Computed values

Calculations on nickel substituting for aluminum (Ni_{Al}) in sapphire (aluminium oxide) (charge -1, spin 1, about C3 symmetry, nucleus: Al with 6 O at 1.82 to 1.98 Å, 3.52 Å from the atom with the most spin, mean of 3 alike) with PBEsol on HSE06 geometries (remark: the isotropic part lacks core polarization) yield an isotropic ²⁷Al hyperfine coupling a of 2.00 MHz and an axial ²⁷Al hyperfine coupling b (A∥ = a + 2b) of 0.52 MHz.
Calculations on Ge on Al's site next to Ge on Al's site in wurtzite AlN (space group P63mc) (charge +1, spin 1/2, about Cs symmetry, nucleus: Al with 4 N at 1.88 to 1.90 Å, 6.23 Å from the atom with the most spin, mean of 2 alike) with HSE06 (remark: this charge is never the stable one; rough, as it's sensitive to the k-mesh; the isotropic part lacks core polarization) yield an isotropic ²⁷Al hyperfine coupling a of 13.0 MHz and an axial ²⁷Al hyperfine coupling b (A∥ = a + 2b) of 0.25 MHz.